First-principles data

magnesium telluride (Imm2, #44), neutral O(i), under +0.5% of biaxial strain in the (110) plane, 32-atom cell, Mg-rich | DFT-PBEsol (remark: doubtful) | energy of formation: -0.84 eV
SrZn2F6 (010) surface (C2/m, #12), 4.0 Å film | HISS (remark: doubtful: it includes the strain energy of another functional's geometry) | E_surf: 0.41 J m-2
Nb4CuGaC2 (11-20) surface (P-6m2, #187), 6.2 Å film | DFT-PBEsol | E_surf: 2.61 J m-2
LaScGa2 (Fm-3m, #225), neutral Sc(La), 32-atom cell | DFT (r2SCAN) | mean outward NN displacement Δr around the defect: -0.181 Å | maximum displacement of a host atom from its unrelaxed position: 0.181 Å
Al5P3As2 (Cm, #8) | DD-RSH-CAM+SOC | computed largest energy gap near the Fermi level: 2.208 eV | computed energy separation between the highest filled and lowest empty states: 2.208 eV
Na4InBr5 (100) surface (I4/m, #87), 14.4 Å film | r2SCAN+D4 | ionization potential: 4.06 eV
Sr3Lu4O9 (R3, #146), Er(Lu) (site 1 of 4), 1 in 8 | hybrid DFT (HSE06) (remark: doubtful) | computed largest energy gap near the Fermi level: 5.058 eV
Ba2AgO4 (001) surface (I4/mmm, #139), 12.9 Å film | HSE12s | computed band-gap energy: 0.00 eV
RuPt2Ni2Al5 (P4mm, #99), neutral Va(Pt) (next to 8 Al, 1 Ni, 4 Pt and 1 Ru), 40-atom cell, from the pure elements | PET-OMat-S (machine-learned potential) | energy of formation: 1.91 eV
Pb5Se4Te (I4/mmm, #139) | hybrid DFT (HSE06) | V/N: 30.5 A^3/atom
Co2AsTe2 (P63/mmc, #194) | r2SCAN+D3(BJ) | a-axis length: 3.657 Å | lattice parameter c: 16.18 Å | volumetric mass density: 7.938 g/cc | mean distance to the closest neighbouring atom: 2.459 Å | average interlayer spacing: 8.089 Å
In4P3As (P3m1, #156) | PBEsol+D3(BJ) | computed smallest valence-to-conduction band gap at the same k-point: 0.236 eV